Mn2FeSn3 [Cmmm]
functional: LDA
magnetocrystalline anisotropy per volume (positive for an easy axis): 0.274 MJ/m³
orbital moment of the most magnetic element: 0.049 μB
Poisson's ratio (Hill average): 0.265
longitudinal speed of sound in a polycrystal: 5.343 km/s
transverse speed of sound in a polycrystal: 3.020 km/s
elastic Debye temperature: 388.9 K

YPdAl5 [P4/mmm]
functional: LDA
remark: doubtful: it includes the strain energy of another functional's geometry
formation energy: -0.55 eV per atom

BaSr2CaS4 [Cmmm], -3% biaxial strain in the (001) plane, other dimensions held
functional: PBEsol+D3
remark: doubtful
mean electron effective mass: 0.36 electron masses

Mn3Co2Ni7 [Pmmm], -2.25% uniaxial strain along [100]
functional: MEAM (force field)
volume: 11.2 Å³ per atom

Ge2H6O2S [Cmcm]
functional: optB88-vdW
calculated smallest direct gap: 3.132 eV

C40 moly disilicide
functional: HSE06
calculated smallest direct gap: 1.131 eV

ZrTiN2 [P2/m]
functional: HSE06
remark: doubtful: it includes the strain energy of another functional's geometry
energy relative to the C2 order: 23.40 meV/atom

ScMnPd6 [P4/mmm]
functional: PET-OMat-S (machine-learned potential)
formation energy: -0.54 eV per atom